First-principles data

methylated amorphous SiO2 (a model of SiOCH), with 2.8 Si-CH3 and 1.4 OH per nm², reaction MoOF4 → MoOF3* + F* (opening one of the surface's Si-O bonds), 1.45 nm² cell
functional: r²SCAN+rVV10
remark: one patch of a glass that a learned potential made; the slab may have a lower form
Bader charge on the reacting Si atom in the transition state: 3.37 e
Bader charge on the reacting O atom in the transition state: -1.42 e
Bader charge on the reacting Mo atom in the transition state: 2.96 e
Bader charge on the reacting F atom in the transition state: -0.84 e